Calculated properties

PbO (#39) / r²SCAN+rVV10 / donor level depth EC − ED (hydrogenic model) 3.2 meV / donor Bohr radius 54.1 angstrom / static permittivity εs in the screened Coulomb potential of a point charge 49.0
Pd₃Hf (#194), (0001) face / r2SCAN meta-GGA / surface energy 1.63 J m⁻²